Computed values

Formula  Symmetry  System  Theory  Average nearest-neighbour interatomic distance [Å]  Average nearest-neighbor distance at the 4-coordinate Ga site [Å]
ordered GaP0.5As0.5  Pmn2_1  using the In2PAs cell parameters  r2SCAN  2.563  2.601